With r2SCAN + transition-state theory with a kT/h prefactor, we obtain for a Si dangling bond (backed by three O) near the interface of SiO2 on the polar faces of 4H-SiC (4.6 Å into the amorphous SiO2 from interface 1, the Si face, (0001), of 4H-SiC against SiO2, total charge 0, reaction: Si-H + HCl → Si-Cl + H2) (remark: one path at one site in one model; the products have a lower arrangement; not checked against measurements) a log10 of the zero-point-corrected reverse rate per second (at 125 °C) of -16.4 and a log10 of the zero-point-corrected reverse rate per second (at 400 °C) of -4.2.
With RPBE ΔSCF on r2SCAN+rVV10 geometries, we obtain for a Ta atom (bonded to 5 F, and to 2 Ru and Al of the surface) of intact adsorbed TaF5 on bare RuAl(110) surface (surface coverage 1.00 nm⁻²) (remark: its lab check passed, but had no case like this; its calibration, in a metal, may not carry over; less sure for a transition metal in a compound) a core-level Ta 4f7/2 binding energy (from the Fermi level, calibrated to one measured line) of 25.15 eV.
With optB88-vdW//r2SCAN+rVV10, we obtain for the reaction C3H9OSi* + H2O → C3H10OSi + OH* at a full inhibitor layer of (diethylamino)trimethylsilane (bound by SiMe3(NEt2) + H* → SiC3H9* + C4H11N; 2.5 per nm²) on a-HfO2 with a surface OH coverage of 6.7 per nm² (1.19 nm² supercell) (remark: r2SCAN+rVV10 missed its lab check on layers' densities and losses; one patch of a glass that a learned potential made) an activation barrier (from the adsorbed state) of 0.86 eV, a transition-state energy (relative to the separated reactants) of 0.05 eV, a reaction energy (from the separated reactants to the adsorbed products) of -0.01 eV, a reaction energy (from the separated reactants to the separated products) of 0.55 eV and a desorption energy of the gaseous product of 0.56 eV.
Calculations on O in an interstitial site of the (101) symmetric tilt grain boundary about [010] in θ-CuAl2 (most stable interstitial site, solute coverage of 1 atom per 0.92 nm²) with r2SCAN (remark: not checked against measurements; a lower structure of the clean boundary exists) yield a segregation energy from an interstitial site in bulk CuAl2 (negative if bound) of -0.54 eV.